zinc fluoride (ZnF2) (space group No. 60) by Boltzmann equation in r2SCAN -> mean lattice thermal conductivity at 300 K by the Boltzmann equation in r2SCAN 5.16 W/(m K)
Sc4Se4S (space group No. 87) by DFT-r2SCAN -> width of the hyperbolic range of photon energy 0.00 eV, chroma C* 13, lightness L* 50, redness a* -7, yellowness b* -10, least plasma energy over polarisations 3.44 eV
ThMg2 (space group No. 194) by PBEsol with the coupling to phonons -> Sommerfeld coefficient γ 12.59 mJ/(mol K²)
La2IrI (space group No. 166) by DFT-PBEsol -> phonon-limited resistivity at 300 K along the best direction 42.79 μΩ cm, ratio of the highest to the lowest resistivity by direction 10.94, phonon-limited resistivity at 77 K by Ziman's formula 13.44 μΩ cm, rise of the phonon-limited resistivity with temperature at 300 K 0.34 % per K, Drude lifetime of the electrons at 300 K 17.5 fs, plasma energy in PBEsol 2.13 eV
AgPoI (space group No. 129) by r2SCAN+rVV10 -> formation energy -0.08 eV per atom
Hf5Ge3C (space group No. 193) by r2SCAN+rVV10 -> volume 16.9 Å³ per atom
ordered Mg0.75Zn0.25 (space group No. 63) by DFT-r2SCAN -> formation energy -0.05 eV per atom
BaPdBi (space group P-6m2) by r2SCAN+rVV10 -> formation energy -0.84 eV per atom
NbSeS2 (space group No. 2) by DFT-HSE06 -> theoretical band gap 0.57 eV
SiB4P3 (space group No. 215) by isotropic Eliashberg theory in PBEsol -> superconducting temperature by isotropic Eliashberg theory 4.0 K
Li2ZnSe2 (space group No. 156) by at 0 K, r2SCAN -> largest clamped Pockels coefficient r 4.29 pm/V, clamped n³r in the best direction 51.7 pm/V, largest clamped n³r over the permittivity along the field 4.06 pm/V
neodymium nitride (NdN) (space group No. 225) by DFT-HSE06 (remark: 4f levels left out) -> theoretical band gap 0.58 eV
Hg2SCN (space group No. 12) by r2SCAN+D4 -> formation energy 0.21 eV per atom
Sc3AuBe3Si2 (space group Cmcm) by DFT-r2SCAN -> formation energy -0.58 eV per atom
yttrium sulfide (Y2S3) (space group No. 167) by DFT-r2SCAN -> net magnetic moment 0.00 μB per atom
KBaPd4Bi4 (space group No. 99) by DFT-r2SCAN -> root-mean-square Fermi velocity 5.15 10⁵ m/s, ratio of the middle to the lowest plasma frequency 2.2